1. surface reaction SiHI3_ads → SiHI2_ads + I_ads on CoSi(100), Co/Si termination: harmonic transition-state theory on RPBE//rev-vdW-DF2 (remark: the barrier may be too low, as DFT didn't follow the whole path; it probably has a faster way to split) log10 of the backward rate constant in s⁻¹ (300 °C, per site at unit coverages) 4.9, log10 of the reaction probability per collision from the gas (300 °C) 0.0
2. the reaction Si2H6* + Cl* → SiH3SiH2* + HCl* on Ni-terminated δ-Ni2Si(100) (axes b < a < c): harmonic transition-state theory on RPBE//rev-vdW-DF2 (remark: a bond is so stretched that an adsorbate may be little more than its pieces) log10 of the backward rate constant in s⁻¹ (300 °C, per site at unit coverages) 8.5
3. the reaction AlHF* → AlH* + F* on Ir(111): harmonic transition-state theory on optB88-vdW//rev-vdW-DF2 (remark: the same calculation in rev-vdW-DF2 missed its lab check on barriers) log10 of the backward rate constant in s⁻¹ (300 °C, per site at unit coverages) 12.3
4. splitting of chemisorbed SiClI2 into adsorbed SiI2 and a chlorine adatom on Si-terminated MoSi2(112) with the tetragonal structure: harmonic transition-state theory on RPBE//rev-vdW-DF2 (remark: a pose with a barely broken bond is lower; the saddle is mainly another motion than the bond's breaking) log10 of the backward rate constant in s⁻¹ (300 °C, per site at unit coverages) 5.1
5. surface reaction Ti(CH3CH(CH3)OH)(NH2)(ads) → Ti(NH2)(ads) + CH3CH(CH3)OH(ads) on TiN(100) with mixed N/Ti termination: harmonic transition-state theory on rev-vdW-DF2 (remark: this method missed its lab check on barriers; only an estimate, as no saddle converged; a reactant or product has no intact minimum) log10 of the backward rate constant in s⁻¹ (300 °C, per site at unit coverages) 10.7
6. SiH3SiH2(ads) → SiH3(ads) + SiH2(ads) on RhSi(011) with Si termination, MnP structure type, axes b < a < c: harmonic transition-state theory on r2SCAN+rVV10//rev-vdW-DF2 (remark: the same calculation in rev-vdW-DF2 missed its lab check on barriers; the saddle has no imaginary mode on a rigid slab; the saddle is mainly another motion than the bond's breaking) log10 of the backward rate constant in s⁻¹ (300 °C, per site at unit coverages) 3.4
7. surface reaction Al(CH3)3Cl(ads) + Rh(PF3)2(ads) → Rh(CH3)(PF3)2(ads) + Al(CH3)2Cl(ads) on Rh(111): harmonic transition-state theory on r2SCAN+rVV10//rev-vdW-DF2 (remark: the same calculation in rev-vdW-DF2 missed its lab check on barriers; a lower path, on which other bonds change too, may exist; only an estimate, as no saddle converged; the slab's lower magnetic state isn't used) log10 of the backward rate constant in s⁻¹ (300 °C, per site at unit coverages) -2.2
8. dissociation of adsorbed CH3CH into adsorbed CH3C and an adsorbed H atom on Si-terminated PtSi(011) (axes b < a < c): harmonic transition-state theory on rev-vdW-DF2 (remark: this method missed its lab check on barriers; the surface itself rearranges) log10 of the backward rate constant in s⁻¹ (300 °C, per site at unit coverages) 2.7
9. the reaction RuI* → Ru* + I* on Ru(0001): harmonic transition-state theory on r2SCAN+rVV10//rev-vdW-DF2 (remark: the same calculation in rev-vdW-DF2 missed its lab check on barriers; an earlier saddle may be higher) log10 of the backward rate constant in s⁻¹ (300 °C, per site at unit coverages) 7.7
10. dissociation of adsorbed SiFI3 into adsorbed SiFI2 and an adsorbed I atom on Si-terminated IrSi(011) (axes b < a < c): harmonic transition-state theory on RPBE//rev-vdW-DF2 (remark: no saddle, as the path falls straight to the products) log10 of the backward rate constant in s⁻¹ (300 °C, per site at unit coverages) -3.7, log10 of the reaction probability per collision from the gas (300 °C) -8.4
11. the reaction SiF3I* → SiF3* + I* on Ru/Si-terminated CsCl-type RuSi(110): harmonic transition-state theory on RPBE//rev-vdW-DF2 log10 of the backward rate constant in s⁻¹ (300 °C, per site at unit coverages) -2.9, log10 of the reaction probability per collision from the gas (300 °C) -10.1
12. surface step Al(CH3)3* + CuI* → Al(CH3)3I* + Cu* on the aluminum-terminated (001) face of θ-CuAl2: harmonic transition-state theory on rev-vdW-DF2 (remark: this method missed its lab check on barriers; the surface itself rearranges; only an estimate, as no saddle converged; further bonds break past the saddle) log10 of the backward rate constant in s⁻¹ (300 °C, per site at unit coverages) 9.8